First-principles data

ordered Hf0.5Zr1.5C (R-3m) (no spin) was studied in r2SCAN, where its density equals 7.72 g/cm³, its cohesive energy equals 7.16 eV/atom and its states at Fermi level equals 0.531 per eV per atom.